Computed values

RPBE//rev-vdW-DF2 gives CH2C(O)CHC(C)O* on Ru(0001) (remark: the same calculation in rev-vdW-DF2 missed its lab check) an E_f [CH4(g)/H2O(g)/H2(g) reference] of 7.66 eV.
rev-vdW-DF2 predicts that CCHCHCHCHC* on Mo(110) (remark: this method missed its lab check) has a reaction energy of formation from gaseous CH4 and gaseous H2 of 4.51 eV.